{"compound": "orthorhombic BaYAuTe3", "space_group": "Cmcm", "system": "gap: HSE06, wavelength: 589, thickness: 500", "method": "r2SCAN", "calculated Kane energy parameter of the lowest vertical band-to-band transition [eV]": 0.20}
{"compound": "LuAlCO", "space_group": "P-3m1", "method": "r2SCAN", "magnetization M [Bohr magnetons per atom]": 0.00}
{"compound": "orthorhombic CsNaPtP2", "space_group": "Cmcm", "method": "HSE06", "calculated direct gap E_g^dir [eV]": 1.15}
{"compound": "orthorhombic NaCN2H", "space_group": "Pbcm", "method": "r2SCAN", "electronic contribution to the dielectric constant": 2.48, "frequency of the lowest-lying optical mode [cm^-1]": 65, "max. Gamma-point phonon frequency (incl. LO/TO splitting) [cm^-1]": 3466, "frequency of Na vibrating in phase with its periodic images [cm^-1]": 186}
{"compound": "rhombohedral K4ZnAs2", "space_group": "R-3m", "method": "r2SCAN", "crystallographic density D_x [g cm⁻³]": 2.42, "signed distance to the hull of all other phases (positive above) [meV atom⁻¹]": -65, "E_coh [eV atom⁻¹]": 2.11}
{"compound": "hexagonal Ti4CuInC2", "space_group": "P-6m2", "method": "PBEsol", "crystallographic density D_x [g cm⁻³]": 5.99, "N(E_F) [per eV per atom]": 0.91}
{"compound": "orthorhombic ZnGeSbP", "space_group": "P222_1", "method": "r2SCAN+rVV10, averaged at 300 K", "direction-averaged hole mass [mₑ]": 0.35}
{"compound": "rhombohedral CoGaO3", "space_group": "R3c", "method": "r2SCAN+rVV10", "magnetization M [Bohr magnetons per atom]": 0.00}
{"compound": "orthorhombic GaTeCl", "space_group": "Pnnm", "system": "start: r²SCAN", "method": "G0W0@r2SCAN", "smallest direct quasiparticle gap from G0W0 on top of r2SCAN [eV]": 3.63, "G₀W₀/r²SCAN gap difference E_g(direct) − E_g(fundamental) [eV]": 0.09}
{"compound": "rhombohedral SrSiH6", "space_group": "R-3m", "method": "r2SCAN+rVV10", "crystallographic density D_x [g cm⁻³]": 2.63, "E_coh [eV atom⁻¹]": 2.89}
{"compound": "tetragonal ThPoO4", "space_group": "I4_1/a", "method": "r2SCAN", "enthalpy of formation [eV atom⁻¹]": -2.58}
{"compound": "orthorhombic RaHgS2", "space_group": "Cmc2_1", "method": "vdW-DF-cx", "enthalpy of formation [eV atom⁻¹]": -1.17}
{"compound": "LiHgCO3", "space_group": "P-1", "method": "HSE06", "atomic volume [Å^3/atom]": 13.6}
{"compound": "Na3SeF", "space_group": "Pm-3m", "method": "HSE06+D3", "magnetization M [Bohr magnetons per atom]": 0.00}
{"compound": "cubic KSrBiZrO6", "space_group": "F-43m", "method": "a calculation of effective masses (r2SCAN on HSE06's structure, without spin-orbit coupling)", "depth of the highest opposite-spin valence state below the valence band maximum [eV]": 0.00}
{"compound": "WO3", "space_group": "Ima2", "method": "r2SCAN", "potential well depth ΔE of the polar state [meV atom⁻¹]": 26.0, "polarization switching barrier [meV atom⁻¹]": 26.0}